Computed values

According to r2SCAN+D3(BJ), ScInCl4Br2 (C2) has a ΔEf of -1.88 eV atom⁻¹.